| formula | space group | method | result |
|---|---|---|---|
| SnF3 | Fm-3m, no. 225 | r²SCAN+rVV10 with independent particles and HSE06's gap | high-frequency dielectric constant ε∞ in the independent-particle approximation 2.42; reciprocal dispersive power 18.7; spread in the absorption edge across light polarizations 0.00 eV; abs. coeff. (589 nm) 0.00 per μm |
| Ba2AlGeSi2 | P-6m2, no. 187 | PBEsol | mass per unit volume 4.59 g/cm^3; density of states at the Fermi level 0.48 per eV per atom |